Calculated properties

GGA-PBEsol predicts that the (100) tetragonal MgLiBN<sub>2</sub> surface [I-4m2] (15.1 Å thick film) has a valence band maximum below the vacuum level of 4.84 eV. GGA-PBEsol predicts that the (001) orthorhombic CsI<sub>2</sub>Br surface [Pnma] (4.8 Å thick film) has a valence band maximum below the vacuum level of 6.09 eV. DFT-LDA predicts that a sheet of tetragonal BiOCl [P4/nmm] (2 layers) has a valence band maximum below the vacuum level of 7.67 eV. AM05 predicts that the (100) tetragonal TaTiAlO<sub>6</sub> surface [P4<sub>2</sub>nm] (6.9 Å thick film) has a valence band maximum below the vacuum level of 7.62 eV. r²SCAN gives the (100) tetragonal AgRaPoF surface [P4/nmm] (9.4 Å thick film) a valence band maximum below the vacuum level of 3.65 eV. SCAN predicts that the (010) triclinic LiC<sub>2</sub>HO<sub>2</sub> surface [P-1] (4.7 Å thick film) has a valence band maximum below the vacuum level of 6.55 eV. GGA-PBEsol predicts that the (100) orthorhombic Zn<sub>2</sub>BeTe<sub>3</sub> surface [Imm2] (6.3 Å thick film) has a valence band maximum below the vacuum level of 5.28 eV. TM predicts that the (001) surface of BaMgO2 [Pnma] (12.0 Å film) has a valence band maximum below the vacuum level of 4.86 eV. GGA-PBEsol gives the (100) orthorhombic SnHfGe<sub>2</sub>O<sub>8</sub> surface [Imm2] (9.8 Å thick film) a valence band maximum below the vacuum level of 7.15 eV. BEEF-vdW predicts that the (110) monoclinic BiCa<sub>2</sub>F surface [P2<sub>1</sub>/c] (10.6 Å thick film) has a valence band maximum below the vacuum level of 4.12 eV. r²SCAN gives the (010) monoclinic Hf<sub>2</sub>N<sub>2</sub>O surface [P2<sub>1</sub>/m] (6.8 Å thick film) a valence band maximum below the vacuum level of 4.43 eV. GGA-PBEsol predicts that the (11-20) rhombohedral USrO<sub>4</sub> surface (5.8 Å thick film) has a valence band maximum below the vacuum level of 4.70 eV.